Calculated properties

pair of neutral P and Pt atoms in vacuum, lowest state found, head-on (180° c.m. scattering), c.m. energies
functional: scalar-relativistic ωB97M-V
remark: not checked against measurements
distance of closest approach (at 300 eV): 0.820 Å
distance of closest approach (at 1000 eV): 0.584 Å
distance of closest approach (at 3000 eV): 0.4104 Å